{"formula": "trigonal Mo4W3Nb2", "sg": "P-3m1", "case": "(11-20) slab", "xc": "r2SCAN meta-GGA", "vacuum work function [eV]": 4.6}
{"formula": "rhombohedral Pd4Zr3", "sg": "R-3", "case": "(10-10) slab", "xc": "r2SCAN meta-GGA", "vacuum work function [eV]": 3.8}
{"formula": "orthorhombic Al4Ir3", "sg": "Pnma", "case": "(011) slab", "xc": "r2SCAN meta-GGA", "vacuum work function [eV]": 4.3}
{"formula": "cubic OsHfAs", "sg": "F-43m", "case": "(100) slab", "xc": "r2SCAN meta-GGA", "vacuum work function [eV]": 3.6}
{"formula": "orthorhombic CdY4S2", "sg": "Cmcm", "case": "(023) slab", "xc": "r2SCAN+rVV10", "vacuum work function [eV]": 3.1}
{"formula": "trigonal In2Ni2Sc", "sg": "P-3m1", "case": "(0001) slab, no spin", "xc": "r2SCAN meta-GGA", "vacuum work function [eV]": 4.1}
{"formula": "tetragonal Ta4N5", "sg": "I4/m", "case": "(001) slab", "xc": "DFT (PBEsol)", "vacuum work function [eV]": 3.1}
{"formula": "cubic ZnAc", "sg": "Pm-3m", "case": "(210) slab", "xc": "r2SCAN meta-GGA", "vacuum work function [eV]": 3.1}